DFT results

[rev-vdW-DF2] atomic F adsorbed on bare cubic TaN(100), distorted, coverage 0.65 per nm² (remark: distant slab atoms move, so it may depend on the cell's size; the thin slab distorts; the surface is metastable, as it has a lower form): shortest bond length between an F atom of the adsorbate and an Ta atom of the surface = 1.93 Å